First-principles data

* orthorhombic Nb8C3N5 [Amm2], +2.25% [010] uniaxial strain: MACE-MPA-0 (machine-learned potential) volume 11 Å³ per atom